DFT results

[HLE17] hexagonal Sr7H12Br2 in P-6, hexagonal, neutral hydrogen vacancy (V_H) (14-fold site), 63-site supercell: total spin moment per cell = 1 μB, largest atomic spin magnetic moment = 0.045 μB
[PBEsol] rhombohedral Mn2Cr3GaS8 in R-3m, rhombohedral, iron replacing manganese (Fe_Mn), 1-in-4 replacement (remark: doubtful: the moment doesn't fit the electron count, so bands are partly filled on this k-mesh): total spin moment per cell = 0.843 μB, largest atomic spin magnetic moment = 3.851 μB
[r2SCAN] monoclinic Sn3PtS7Se in Cm, monoclinic, antimony replacing tin (Sb_Sn) (next to 6 S), 1-in-6 replacement (remark: doubtful: the moment doesn't fit the electron count, so bands are partly filled on this k-mesh): total spin moment per cell = 0.556 μB, largest atomic spin magnetic moment = 0.078 μB
[optB88-vdW] cubic NaMoTl2F6 in Fm-3m, cubic, tin replacing thallium (Sn_Tl), 1-in-8 replacement (remark: doubtful: the moment doesn't fit the electron count, so bands are partly filled on this k-mesh): total spin moment per cell = 11.83 μB, largest atomic spin magnetic moment = 2.373 μB
[PBEsol] wolframite-type MgMoO4, rhenium replacing magnesium (Re_Mg), 1-in-4 replacement: total spin moment per cell = 1 μB, largest atomic spin magnetic moment = 0.776 μB
[PBEsol+SOC] tetragonal La2GeMoO8 in I-4, tetragonal, neutral lanthanum vacancy (V_La) (site 2 of 2), 24-site supercell: total spin moment per cell = 2.99 μB, largest atomic spin magnetic moment = 0.519 μB, magnitude of the largest atomic orbital magnetic moment = 0.001 μB
[AM05] YSc3Al2N6 in P2/m, neutral Al vacancy, 24-atom cell (remark: doubtful: the moment doesn't fit the electron count, so bands are partly filled on this k-mesh): total spin moment per cell = 1.751 μB, largest atomic spin magnetic moment = 0.317 μB
[r2SCAN] tetragonal RaCdSbF in P4/nmm, tetragonal, neutral antisite cadmium on the antimony sublattice (Cd_Sb), 32-site supercell (remark: doubtful): total spin moment per cell = 1 μB, largest atomic spin magnetic moment = 0.167 μB
[TASK] rhombohedral Ba6Ni5O15 in R32, rhombohedral, iron replacing nickel (Fe_Ni) (site 3 of 3), 1-in-5 replacement: total spin moment per cell = 4.003 μB, largest atomic spin magnetic moment = 2.214 μB
[r²SCAN+D3(BJ)] triclinic K2Cu3Se4O12 in P-1, triclinic, fluorine replacing oxygen (F_O) (site 5 of 6), 1-in-24 replacement: total spin moment per cell = 5 μB, largest atomic spin magnetic moment = 0.699 μB
[HSE06] orthorhombic BaLaAgS3 in Cmcm, orthorhombic, bismuth replacing sulfur (Bi_S) (5-fold site), 1-in-18 replacement: total spin moment per cell = 1 μB, largest atomic spin magnetic moment = 0.320 μB
[r2SCAN] tetragonal AgAlGeSe4 in I-4, tetragonal, bromine replacing selenium (Br_Se), 1-in-20 replacement: total spin moment per cell = 1 μB, largest atomic spin magnetic moment = 0.231 μB
[LDA] orthorhombic Rb2PdP2 in Cmcm, orthorhombic, neutral phosphorus self-interstitial (P_i), 30-site supercell: total spin moment per cell = 0.998 μB, largest atomic spin magnetic moment = 0.390 μB
[PBEsol] Cs3MoO3F3 in R3, Cl substituting for O, 1 in 9: total spin moment per cell = 1 μB
[optB88-vdW] orthorhombic Ca4MgS5 in Immm, orthorhombic, neutral calcium vacancy (V_Ca) (site 2 of 2), 30-site supercell (remark: doubtful): total spin moment per cell = 0.452 μB, largest atomic spin magnetic moment = 0.102 μB
[GAM] L12 AuCu3 in Pm-3m, cubic, cobalt replacing gold (Co_Au), 1-in-8 replacement (remark: doubtful): total spin moment per cell = 1.766 μB